DFT results

* SrMgPd₂ in R3̄m, #166, (112̄0) face, 6.8 Å film: r2SCAN near-Fermi-level density of states (DOS, window half-width ≈ 0.2 eV) 0.482 states/eV per atom
* TiNbRu₂ in P4/mmm, #123, (110) face, 4.3 Å film: GAM (remark: doubtful) near-Fermi-level density of states (DOS, window half-width ≈ 0.2 eV) 0.885 states/eV per atom
* Ba₂Au₂Sn in Immm, #71, (010) face, 12.8 Å film: HSE06 near-Fermi-level density of states (DOS, window half-width ≈ 0.2 eV) 0.311 states/eV per atom
* AgCu₈ in R3̄, #148: r²SCAN+D4 near-Fermi-level density of states (DOS, window half-width ≈ 0.2 eV) 0.285 states/eV per atom